Crystal	System	Functional	Remark	Energy of the heaped or upright form less the flat-lying form [eV]
Ru_4 cluster on a 1T-SnS2 monolayer	no reaction with the surface	rev-vdW-DF2	the same calculation in r2SCAN+rVV10 missed its lab check; rests on an intact structure that is metastable against reacting with the surface; the flat form isn't level	1.75